Computed values

1. (100) tetragonal BaSb2Zn2 surface (space group P4/nmm), 10.1 Å film: HSE06 DOS within ~0.2 eV of E_F 0.251 states/eV per atom
2. (100) tetragonal Pt4Sn surface (space group I4/m), 9.4 Å film: MS0 DOS within ~0.2 eV of E_F 0.800 states/eV per atom
3. (010) monoclinic Au6Mg2Pd surface (space group C2/m), 5.9 Å film: PBEsol DOS within ~0.2 eV of E_F 0.406 states/eV per atom
4. BaZnGa (space group P63/mmc), (11-20) surface, 4.4 Å film: PBEsol DOS within ~0.2 eV of E_F 1.328 states/eV per atom
5. Ir8Co (space group I4/mmm), (100) surface, 4.0 Å film: LDA+SOC DOS within ~0.2 eV of E_F 1.392 states/eV per atom, largest on-site spin moment 1.339 μB, magnitude of the largest atomic orbital magnetic moment 0.048 μB
6. Ta3MnRu2, (110) film, about 9 Å thick, with Fe for the outermost Mn: PBEsol (remark: doubtful) DOS within ~0.2 eV of E_F 0.875 states/eV per atom
7. (101) tetragonal CrV8 surface (space group I4/mmm), 5.6 Å film: HSE06 DOS within ~0.2 eV of E_F 0.760 states/eV per atom
8. TiSi (titanium monosilicide), (010) surface slab, about 8 Å thick, with Hf for the outermost Ti: r2SCAN+rVV10 DOS within ~0.2 eV of E_F 0.640 states/eV per atom
9. tetragonal Nb4Ru5Zn (space group P4/mmm): r²SCAN DOS within ~0.2 eV of E_F 0.952 states/eV per atom
10. (101) tetragonal Al4Co2Cu surface (space group I4/mmm), 11.0 Å film: r2SCAN+rVV10 DOS within ~0.2 eV of E_F 0.590 states/eV per atom, spin polarization near E_F -28.42 %, largest on-site spin moment 1.810 μB
11. Th2Al2C3 (space group Pnnm), (010) surface, 11.5 Å film: HSE06 DOS within ~0.2 eV of E_F 0.119 states/eV per atom
12. orthorhombic O4ScW (space group Cmmm): HSE06 DOS within ~0.2 eV of E_F 0.094 states/eV per atom
13. (10-10) rhombohedral La2Sc surface (space group R32), 7.1 Å film: r2SCAN+SOC DOS within ~0.2 eV of E_F 1.622 states/eV per atom
14. Fe3Ir, (100) film, about 8 Å thick ({0001} on the underlying hexagonal axes), with Co for the outermost Fe: PBEsol (remark: doubtful) DOS within ~0.2 eV of E_F 1.452 states/eV per atom, spin polarization near E_F -7.34 %, largest on-site spin moment 1.276 μB
15. monoclinic S2SeSn2Te (space group Pm), atomically thin sheet, 2 layers: r2SCAN+rVV10 DOS within ~0.2 eV of E_F 0.086 states/eV per atom
16. (10-10) hexagonal Cu6La2P3 surface (space group P-62m), 12.4 Å film: PBEsol (remark: doubtful) DOS within ~0.2 eV of E_F 0.366 states/eV per atom
17. Ta2Ni2GeSi (space group Pmc21), (110) surface, 9.8 Å film: rev-vdW-DF2 DOS within ~0.2 eV of E_F 0.833 states/eV per atom
18. Rh5Pt2 (space group I4/mmm), (100) surface, 4.0 Å film: HSE06 DOS within ~0.2 eV of E_F 0.939 states/eV per atom
19. NbV4Pt5 (space group P4/mmm), (110) surface, 7.6 Å film: HSE06 DOS within ~0.2 eV of E_F 0.817 states/eV per atom
20. (10-11) monoclinic MgZr2 surface (space group C2/m), 5.5 Å film: HSE06 DOS within ~0.2 eV of E_F 0.661 states/eV per atom
21. Sc3PtGa2Al3 (space group P-62m), (10-10) surface, 17.3 Å film: v2-sregTM DOS within ~0.2 eV of E_F 0.473 states/eV per atom
22. AgMg6Pt5, (001) surface slab, about 14 Å thick ({101} on the underlying tetragonal axes), with In for the outermost Mg: optB88-vdW DOS within ~0.2 eV of E_F 0.303 states/eV per atom
23. (0001) rhombohedral Ga3Y surface (space group R-3m), 9.2 Å film: r²SCAN DOS within ~0.2 eV of E_F 0.662 states/eV per atom
24. (10-10) rhombohedral AuPd2RhSc4 surface (space group R-3m), 4.0 Å film: HSE06 DOS within ~0.2 eV of E_F 0.511 states/eV per atom